r2SCAN on HSE06 geometries run on alpha-Al2O3 (R-3c), Mn on Al's site, charge +1, spin 3/2, about C3 symmetry, nucleus: O with 3 Al at 1.88 to 2.02 Å and 1 Mn at 1.92 Å, 1.92 Å from the atom with the most spin, mean of 3 alike (remark: the sign means little, as η is near 1) finished: nuclear quadrupole coupling constant of ¹⁷O = -3.28 MHz